InAs (F-43m) with Si on 3.7% of the As sites (6.6×10²⁰ cm⁻³), periodic array of neutral dopants, at the undoped r2SCAN+rVV10 lattice, no spin-orbit coupling by TASK on r²SCAN geometries (remark: the same calculation in HSE06 missed its lab check) → calculated change in the band gap on doping (between the host-like band edges) -0.015 eV
intermediate in the aqueous cleavage of the Al-F bond of [AlF(H2O)4-F]⁺ by F⁻, 3 further explicit waters, etchant at 1 mol/L, a path on which the metal first binds the new group; at this point: with the bond whole and a new group other than water on the metal by B3LYP-D4/C-PCM → Al-F distance (bond to the leaving group) 1.768 Å
zinc oxide, nickel-for-zinc substitution, charge +1, spin 3/2, about C3v symmetry, nucleus: O with 1 Ni at 1.87 Å and 3 Zn at 2.03 Å, 1.87 Å from the atom with the most spin, mean of 4 alike by hybrid DFT (HSE06) → isotropic ¹⁷O hyperfine coupling a -18.9 MHz, axial ¹⁷O hyperfine coupling b (A∥ = a + 2b) -7.21 MHz, quadrupole coupling eQVzz/h of ¹⁷O -2.44 MHz, field-gradient asymmetry η 0.12, net spin on the atom (in its Voronoi cell) 0.199 electrons, net s spin on the atom (in its PAW sphere) 0.008 electrons
first transition state in the aqueous oxidation of the Si-Ge bond of Si(GeH3)(OH)2-GeH3 (a cluster model of SiGe) by peracetic acid, 3 further explicit waters, etchant at 1 mol/L, multistep oxidation; at this point: Si-O forms and 2 H transfers by ωB97M-V/SMD//B3LYP-D4 → Si-Ge Wiberg bond order (bond to the leaving group) 0.88, intrinsic atomic orbital charge on the central Si 1.15 e, intrinsic atomic orbital charge on the leaving Ge 0.13 e, Si-O Wiberg bond order (forming bond) 0.26
CHCHCCHO* → CHCHCCH* + O* on Cu(111) by harmonic transition-state theory on r²SCAN+rVV10//rev-vdW-DF2 (remark: the same calculation in rev-vdW-DF2 missed its lab check on barriers) → log10 of the forward rate constant in s⁻¹ (200 °C) -7.7, log10 of the forward rate constant in s⁻¹ (300 °C) -4.0, log10 of the forward rate constant in s⁻¹ (400 °C) -1.5, log10 of the backward rate constant in s⁻¹ (300 °C, per site at unit coverages) 1.5
gaseous IrH2, name: iridium dihydride by r²SCAN-D4//ωB97X-D3(BJ) (remark: not checked against measurements; a ground state's spin is unsure) → adiabatic electron affinity 0.91 eV, anion vertical detachment energy 0.90 eV
five-coordinate site of α-AlF₃(011̄2), reaction Al* + 3 F* + H2(g) → Al vacancy + AlHF2(g) + HF(g) at a top Al atom (originally bonded to 5 F), cell area 1.92 nm² by RPBE//r²SCAN+rVV10 (remark: r2SCAN+rVV10 missed its lab check on which materials etch) → overall reaction energy per atom removed 4.66 eV
Zn/Ta co-substituted wurtzite GaN with cation-site fractions of 4.17% Zn and 2.08% Ta, 0 GPa, Ga₄₅Zn₂TaN₄₈ quasirandom supercell, single configuration by r²SCAN+rVV10 → density 6.257 g/cm³, effective polar phonon frequency (perpendicular to c) 546 cm-1, effective polar phonon frequency (along c) 520 cm-1